{"formula": "amorphous SiO2 with 4.1 OH groups/nm²", "case": "C atom (in C12H33HfN4; bonded to 3 H and N; C-N 1.48 Å) of reacted Hf(NEtMe)4 (turned into C12H33HfN4 (with H from the slab, on O)), θ = 0.69 nm⁻²", "xc": "HSE06 ΔSCF on r2SCAN+rVV10 geometries", "remark": "its lab check passed, but had no case like this; one small patch, and a learned potential made the glass; the surface is metastable, as it has a lower form; other products may be lower", "E_B(C 1s) (adsorbate-free surface E_vac = 0, calibrated to one experimental line) [eV]": 290.69}
{"formula": "clean Ru(0001)", "case": "C atom (bonded to H, 2 C and Ru, and to Ru of the surface; one of 2 alike) of intact adsorbed (benzene)(1,3-cyclohexadiene)ruthenium, θ = 0.99 nm⁻²", "xc": "r2SCAN ΔSCF on r2SCAN+rVV10 geometries", "remark": "its lab check passed, but had no case like this; partly dissociated, with a bond stretched by over 18%; at best metastable, as a reacted form is lower", "C 1s binding energy (referenced to the Fermi level, calibrated to one measured line) [eV]": 284.30}